{"formula": "a-GaZnO (Ga:Zn = 2:1)", "case": "O atom (bonded to 3 Ga at 1.84 to 1.93 Å), sample 2, generated by quenching, no defect introduced", "xc": "LAK on r2SCAN geometries", "remark": "such values missed their lab check; a learned potential made the glass", "nuclear quadrupole coupling constant C_Q of ¹⁷O [MHz]": 5.03}